Calculated properties

According to r2SCAN, B<sub>2</sub>CuTi<sub>2</sub> (Cmmm) has an interband ε<sub>2</sub> at 3 eV of 14 and an interband ε<sub>2</sub> at 5 eV of 9.3.

At the r2SCAN level, Sc3ZrAl8 (R3m) shows a colour parameter L* of 83, a CIELAB a* of -2, a CIE b* of 6 and a CIELAB chroma C* of 6.